We ran r2SCAN+rVV10 on a (110)-oriented Zr3SiO8 surface (I-42m, #121) and found that its surface energy is 1.73 J/m2.